First-principles data

transition-state theory on rev-vdW-DF2//r2SCAN+rVV10 (no better than guessing on published processes) predicts that the initial uptake of tetrakis(tert-butoxo)hafnium after the inhibitor acetylacetone (enol) (100 Pa; a layer with a one-molecule gap in each cell wherever it stays) on bare Cu(111) versus amorphous HfO2 with 6.7 OH per nm² (precursor at 10 Pa) (remark: this method missed its lab check on sticking probabilities; first steps on ideal surfaces, not a film's selectivity; one patch of a glass that a learned potential made; the limits are for a further step that takes 1 s or no time; this approach missed its lab check on selectivity; uptake on Cu(111) may be too high; uptake on HfO2 is rough) has a lower bound on log10(r_uptake on Cu(111) / r_uptake on HfO2) at 250 °C of 16.0 and a log10(uptake rate on Cu(111) / uptake rate on HfO2) at 250 °C, upper limit of 18.9.